At the GW (G0W0@r2SCAN) level, SnGe₂N₄ [Fd3̄m, No. 227] shows a computed Eg of 2.75 eV.
According to the Bethe-Salpeter equation (on r2SCAN's bands), thorium nitride chloride [R3̄m, No. 166] has a BSE-calculated electron–hole binding energy of the lowest-lying spin-singlet exciton of 0.583 eV and an exciton singlet–triplet splitting of 49.9 meV.
According to the Bethe-Salpeter equation (on r2SCAN's bands), CLYB [Fm3̄m, No. 225] (gap: HSE06) has a BSE-calculated electron–hole binding energy of the lowest-lying spin-singlet exciton of 1.280 eV, an E(first bright exciton) − E(S1) of 389 meV, a total oscillator strength of the lowest bright exciton of 3.45 per nm³, a f_osc (first bright exciton, optimal polarization) of 3.4 per nm³ and an exciton singlet–triplet splitting of 151.1 meV.
According to r2SCAN meta-GGA, Th₂(CN₂)N₂ [Cmce, No. 64] has an ε_inf of 6.00, a lowest optical phonon frequency ω_opt(Γ) of 90 1/cm, an ω_max(Γ) with LO–TO splitting of 2042 1/cm and a mean wavenumber of the polar vibrational modes of 168 1/cm.